Computed values

formula  case  method  remark  result
Mo(cyclo[CCHCHCHCH])(CO)2(NO) adsorbed on Mo(111)  -  rev-vdW-DF2  this method missed its lab check  formation energy (reference states: Mo(s), CH4(g), H2O(g), NH3(g), H2(g)) 7.16 eV
CH2C(C)CH on Ru(0001) with 3.9 preadsorbed CN per nm²  cell cross-section 1.02 nm^2  optB88-vdW//rev-vdW-DF2  the same calculation in rev-vdW-DF2 missed its lab check on clean surfaces  formation energy ΔEf with respect to gaseous CH4 and H2 4.53 eV; coverage-induced change in adsorption energy from the clean surface (positive if weaker) 0.46 eV
CCHCHC adsorbed on Rh(211)  -  RPBE//rev-vdW-DF2  the same calculation in rev-vdW-DF2 missed its lab check  formation energy ΔEf with respect to gaseous CH4 and H2 5.28 eV
CH3CO_ads on cobalt (0001)  -  rev-vdW-DF2  this method missed its lab check  formation energy relative to CH4(g), H2O(g) and H2(g) 1.74 eV